First-principles data

1. Na2UTiS4 in P2/m: r2SCAN shifted to the HSE06 gap refractive index along the b axis at 589 nm 2.16, principal refractive index at 589 nm (10° from a) 2.31, refractive index approximately perpendicular to (001) at a wavelength of 589 nm 2.51
2. RbHf2Br9 in P2/c: r2SCAN+rVV10 distance between the nearest hafnium and bromine atoms 2.49 Å, distance between the nearest rubidium and bromine atoms 3.65 Å
3. TiVMoPt in F-43m: r2SCAN + spin-orbit coupling orbital moment of Ti for a-axis magnetisation -0.004 μB, orbital moment of V for a-axis magnetisation 0.053 μB, orbital moment of Pt for a-axis magnetisation 0.007 μB
4. Sr5CrN5 in C2/m: r2SCAN shifted to the HSE06 gap long-wavelength index of refraction 3.02, ε_inf 9.11, index of refraction n for 589 nm light 2.51, long-wavelength birefringence 0.736, Δn(589 nm) 0.642, absorption threshold for vertical transitions at α = 1 μm⁻¹ 0.77 eV
5. RhPd2PtGa2 in Pmc21: r2SCAN occupation n_4s per Ga atom 1.1, Ga 4s-band center vs. E_F (occupied states) -7.27 eV, occupation n_4p per Ga atom 2.1, Ga 4p-band center vs. E_F (occupied states) -4.06 eV
6. Cs2NaCrO4 in P21: r2SCAN+U effective valence band density of states (300 K) 5.3e+20 cm⁻³, energy offset ΔE to the next same-spin valence band 0.00 eV, ΔE to VB top of opposite spin 2.40 eV
7. LaMg2In in F-43m: r2SCAN plasma frequency ω_p 3.33 eV, rms electron group velocity at E_F 6.00 ×10⁵ m/s, ρ_0 × λ 28.1 ×10⁻¹⁶ Ω m²
8. ScWB2 in P2/c: r2SCAN reflectivity at 450 nm 48 %, reflectivity at 550 nm 47 %, reflectivity at 633 nm 49 %, reflectivity at 650 nm 49 %
9. AgInGa in F-43m: r2SCAN plasma frequency ω_p 8.38 eV, rms electron group velocity at E_F 13.4 ×10⁵ m/s, ρ_0 × λ 9.61 ×10⁻¹⁶ Ω m²
10. Sm2Zn6Ge3 in P-62m: r2SCAN avg. Bader charge (Sm) 1.49 e, avg. Bader charge (Zn) 0.02 e, avg. Bader charge (Ge) -1.05 e
11. Li2PdPb2 in Fddd: r2SCAN Pd quadrupolar coupling constant C_Q (absolute value) 5.47 MHz, frequency of the uppermost Pd NQR line 1.64 MHz, electric field gradient V_zz at Pb 32.4 ×10²¹ V/m², quadrupole asymmetry parameter for lead 0.84
12. Pd5Au6In in Cmmm: r2SCAN color coordinate L* 80, color coordinate a* 1, colour coordinate b* 6, CIELAB chroma C* 6